Computed values

| compound | symmetry | case | theory | result |
|---|---|---|---|---|
| monoclinic Cu2MgGeO4 | Pc | - | DFT-r2SCAN | K0 102 GPa |
| orthorhombic perovskite ScAlO3 | - | - | DFT-HSE06 | calculated VBM–CBM gap 6.6 eV |
| Cd27Be6Ga2S35 | P1 | gap: own, wavelength: 589, thickness: 500 | DFT-r2SCAN | calculated absorption onset relative to the band gap 0.18 eV; calculated Kane energy at the minimum direct band gap 0.13 eV; refractive index n (λ = 589 nm) 2.47; Δn(589 nm) 0.024 |
| orthorhombic AcGaAs2 | Pnma | - | DFT-HSE06 | magnetic moment per atom 0.0 μ_B/atom |
| defect chalcopyrite CdGa2S4 | I-4 | (101) surface | r2SCAN+rVV10 | specific surface energy 0.7 J/m2 |
| trigonal Zr2N2Te | P-3m1 | - | r2SCAN+rVV10 | theoretical density 6.75 g/cm3; energy relative to competing phases 6 meV/atom; cohesive energy 6.51 eV per atom; Fermi-level density of states 0.11 per eV per atom |
| monoclinic Cs6BaBi4Zr4O18 | P2/m | - | DFT-r2SCAN | calculated VBM–CBM gap 3.1 eV |
| tetragonal Nb6AlBi | I4/mmm | - | DFT-r2SCAN | formation energy per atom -0.1 eV per atom |